DFT results

crystal & system & functional & remark & shortest oxygen–hydrogen distance, from the molecule to the surface [Å] & shortest hydrogen–oxygen distance, from the molecule to the surface [Å] & net Bader charge of the adsorbed molecule [e] \\
\hline
amorphous SiO2 film surface with an areal OH density of 4.1/nm² & H2O adsorbed on a full inhibitor layer of butyl(dimethylamino)dimethylsilane (bound by SiMe2(nBu)(NMe2) + H* → SiC6H15* + C2H7N; 2.1 per nm²), 1.45 nm² supercell & r2SCAN+rVV10 & one patch of a glass that a learned potential made; the slab has a lower form & 1.66 & 1.90 & 0.00 \\